DFT results

With r²SCAN, we obtain for Al31O48Si [R3, rhombohedral] an epitaxial strain on SrTiO3(111) (best simple symmetry-preserving lattice match) of 0.3 %.
With r²SCAN, we obtain for La3O12Ti4 [R-3c, rhombohedral] an epitaxial strain on SrTiO3(111) (best simple symmetry-preserving lattice match) of 0.1 %.
Calculations on Pd4Al9O16 [P-3m1] with r²SCAN yield an epitaxial strain on SrTiO3(111) (best simple symmetry-preserving lattice match) of 2.1 %.
With r²SCAN, we obtain for CdInSn2O6 [R3] an epitaxial strain on SrTiO3(111) (best simple symmetry-preserving lattice match) of 0.4 %.